r2SCAN gives magnesium incorporated on the silicon sublattice in 4H-SiC (4H polytype, charge -2, C3v symmetry, local vibrational mode: the 3rd highest of 4, mostly of atoms other than the defect's Mg, degenerate, in a phonon gap) (remark: its lab check passed, but had no case like this) an isotope shift of the harmonic wavenumber (²⁶Mg in place of ²⁴Mg at the defect's Mg) of -2.2 cm-1.
r2SCAN predicts that a nitrogen–boron defect pair (N_Si–B_Si) in Si-I (charge 0, C3v symmetry, local vibrational mode: the highest of 2, 2-fold degenerate) has an isotope shift of the harmonic wavenumber (¹⁰B in place of ¹¹B at the defect's B) of 26.7 cm-1.
r2SCAN predicts that a hydrogen–iron defect pair (Hᵢ–Fe_Ga) in wurtzite GaN [No. 186] (charge 0, Cs symmetry, local vibrational mode: the highest of 4, mainly a stretch of N-H) has an isotope shift of the harmonic wavenumber (D in place of the defect's H) of -859.5 cm-1, a harmonic H/D wavenumber ratio (D in place of the defect's H) of 1.374 and an isotope shift of the harmonic wavenumber (¹⁵N in place of ¹⁴N at an N 1.03 Å from the defect's H) of -6.1 cm-1.
r2SCAN gives a hydrogen–hafnium defect pair (Hᵢ–Hf_Si) in alpha-quartz SiO₂ [No. 154] (charge +1, C1 symmetry, local vibrational mode: the only one found about its light atoms, mainly a stretch of O-H) (remark: further local modes may be missing; rough, as the stretch pulls hard on its neighbours) an isotope shift of the harmonic wavenumber (D in place of the defect's H) of -879.7 cm-1, a harmonic H/D wavenumber ratio (D in place of the defect's H) of 1.371 and an isotope shift of the harmonic wavenumber (¹⁸O in place of ¹⁶O at an O 0.99 Å from the defect's H) of -10.9 cm-1.
r2SCAN gives C on O's site next to Ga on Al's site in α-Al2O3 [R-3c] (charge -2, C1 symmetry, local vibrational mode: the 2nd highest of 2) (remark: its lab check passed, but had no case like this; the structure may be metastable in r2SCAN; may lie within the host's longitudinal optical band) an isotope shift of the harmonic wavenumber (¹³C in place of ¹²C at the defect's C) of -23.7 cm-1.
r2SCAN predicts that a carbon–boron defect pair (C_Si–B_Si) in beta-Si₃N₄ [No. 176] (charge 0, C1 symmetry, local vibrational mode: the 5th highest of 5, in a phonon gap) (remark: its lab check passed, but had no case like this; may lie within the host's longitudinal optical band) has an isotope shift of the harmonic wavenumber (¹⁰B in place of ¹¹B at the defect's B) of 9.7 cm-1.
r2SCAN gives Zr on Hf's site next to interstitial N in monoclinic HfO2 [P21/c] (charge +3, C1 symmetry, local vibrational mode: the highest of 2) (remark: its lab check passed, but had no case like this; the structure may be metastable in r2SCAN) an isotope shift of the harmonic wavenumber (¹⁵N in place of ¹⁴N at the defect's N) of -24.7 cm-1.